Within r²SCAN, trigonal CaGe2LiNi2 (P-3m1, trigonal) is found to have a room-temperature resistivity of 15.7 micro-ohm cm.

Within r²SCAN, YRu2 (P63/mmc) is found to have a formation energy per atom of -0.32 eV/atom.

Within r²SCAN, rhombohedral BrLa4P3 (R-3m, rhombohedral) is found to have a formation energy per atom of -1.83 eV/atom.

tetragonal AgAlO4Zn2 (I-42m, tetragonal) was studied in PBEsol, with HSE06's band energies, where its share of electron resistivity from LA and TA phonon scattering (nearest 5%) equals 15 %, its momentum relaxation time τm of electrons equals 29 fs, its μe (best axis, full e–ph matrix elements) equals 170 cm² V⁻¹ s⁻¹, its magnitude of the thermoelectric power α for electron doping of 10¹⁸ cm⁻³ within that model equals 300 μV/K, its DOS effective mass m*d of electrons with HSE06 band energies equals 0.30 m_0 and its basal-plane electron mobility (tetragonal, trigonal or hexagonal crystal) equals 170 cm² V⁻¹ s⁻¹.

The (112) face of tetragonal Mn3Si (trimanganese silicide) (I4/mmm, tetragonal) was studied in r²SCAN, where its surface energy σ equals 1.84 J m⁻².

monoclinic SrAl2O4 (strontium aluminate) (P2_1, monoclinic) was studied in Boltzmann equation in the hybrid HSE06, where its relative weight of the Wigner coherence term in κ_lat at 300 K (BTE with the HSE06 hybrid functional) equals 22.56 %, its anisotropy factor κ_lat(max)/κ_lat(min) at T = 300 K from the BTE with the HSE06 hybrid functional equals 1.17, its min. principal κL (300 K, BTE, HSE06) equals 2.36 W m-1 K-1, its mean frequency-normalised phonon linewidth at 300 K from HSE06 Boltzmann transport equals 2.38 % and its orientation-averaged phonon thermal conductivity at 300 K calculated with the HSE06 hybrid functional equals 2.6 W m-1 K-1.

Within perturbation theory (r2SCAN), SiTeS (P-1) (temperature: 600, bands: hse06, carriers: electrons, doping: 19) is found to have a high-frequency dielectric constant ε∞ used in the AMSET calculation of 5.6.

Within HSE06, CaSb4Te7 (P-3m1) is found to have a theoretical smallest valence-to-conduction band separation at the same k-point of 0.61 eV.